DFT results

InSiTe₃, sheet, both in-plane lattice constants changed by -3%; HSEsol; mean electron effective mass 0.34 m_e
delafossite CuScO₂ (R3̄m); DFT-PBEsol; mean electron effective mass 0.66 m_e
MgZn₂Cl₆ (C2/m); DFT-r2SCAN; mean electron effective mass 0.47 m_e
ScAgSe₂ (P3̄m1), ε_biax = +1.5% in the (101̄0) plane; DFT-HSE06; mean electron effective mass 0.56 m_e
Ba₃SnO₅ (P4̄3m), with the lattice vectors of Ba₃GeO₅; DFT-r2SCAN; mean electron effective mass 0.46 m_e
La₃CuZrS₇ (P6₃), ε_biax = -1.2% in the (101̄0) plane; DFT-HSE06; mean electron effective mass 0.69 m_e
C₁₆H₄Cl₄N₄ (P1̄); HSE06+D3(BJ); mean electron effective mass 3.79 m_e
Cd7S2Se2Te3 (R3m); r2SCAN-L; mean electron effective mass 0.09 m_e
orthorhombic CdP₂; optB88-vdW; mean electron effective mass 0.53 m_e
Mo4SeTe7 (Pm); r2SCAN+rVV10 (remark: doubtful); mean electron effective mass 0.65 m_e
Cs₂AgBr₇ (I4/mmm), with the lattice vectors of Rb₂AgBr₇; MS1; mean electron effective mass 0.37 m_e
Mg₂PbZnS₄ (P3m1), with the lattice vectors of Mg₂HgZnS₄; DFT-PBEsol; mean electron effective mass 0.60 m_e
orthorhombic GeS (Pnma); rev-vdW-DF2; mean electron effective mass 0.26 m_e
ScGaN₂ (P3̄m1), with the lattice vectors of InGaN₂; DFT-PBEsol; mean electron effective mass 0.28 m_e
double perovskite Ba₂MgMoO₆; DFT-HSE06; mean electron effective mass 1.05 m_e
Ca₂CN₂H₂ (P3̄m1), with the lattice vectors of Sr₂CN₂H₂; GLLB-SC; mean electron effective mass 0.99 m_e
C₆H₈N₁₀O₁₀ (P1̄); r2SCAN+D3(BJ); mean electron effective mass 4.34 m_e
C₃₁H₁₉N₃ (Cc), ε_biax = -0.5% in the (001) plane; rVV10; mean electron effective mass 6.37 m_e
PbV₂O₆ (Pmma); DFT-r2SCAN; mean electron effective mass 0.58 m_e
CdAl4Sb4S (R3m); DFT-HSE06; mean electron effective mass 0.17 m_e
Ba2SrAl2As4 (C2/m); DFT-r2SCAN; mean electron effective mass 0.31 m_e
RaMgAsH (P3m1); DFT-HSE06; mean electron effective mass 0.30 m_e
PbAgTeF (P4/nmm); DFT-PBEsol; mean electron effective mass 0.26 m_e
HfZr₃Si₂C₆ (P3m1); rMS-RPBEl (remark: doubtful); mean electron effective mass 0.62 m_e